DFT results

Calculations on Sn2SiGe3N8 [Pm, #6] with DFT-PBEsol yield an average ε_∞ of 5.506.